Computed values

SrZnF4(001) on SrMnO3(100)
functional: r²SCAN+rVV10
work of separation: 1.73 J/m²
shortest distance across: 1.86 Å
interface dipole: 1.21 eV

Pt(111) on Ba2OTe(001), lattice match 2
functional: r²SCAN+rVV10
remark: this method failed a lab check: work of separation
work of separation: 1.33 J/m²

F-43m BN(110) on P42/nmc HfO2(100)
functional: r²SCAN+rVV10
work of separation: 2.49 J/m²
shortest distance across: 1.55 Å
interface dipole: 2.55 eV

Pm-3m FeRh(100) on Fd-3m MgRh2O4(100)
functional: r²SCAN+rVV10
remark: this method failed a lab check: work of separation
work of separation: 4.14 J/m²

Pnma SrV2O6(100) on P-3m1 MgI2(0001)
functional: r²SCAN+rVV10
work of separation: 0.102 J/m²
shortest distance across: 3.14 Å
interface dipole: 0.0552 eV

Ti3AlC(100) on NbB(010)
functional: r²SCAN+rVV10
work of separation: 4.49 J/m²
shortest distance across: 2.23 Å
contact potential: 0.313 eV

SrNb2O6(010) on BaCl2(101)
functional: r²SCAN+rVV10
work of separation: 0.704 J/m²
shortest distance across: 2.60 Å
interface dipole: -0.407 eV

Pnnm RuSb2(010) on I-42d AgAlSe2(101)
functional: r²SCAN+rVV10
work of separation: 0.648 J/m²
shortest distance across: 2.59 Å
interface dipole: -0.0939 eV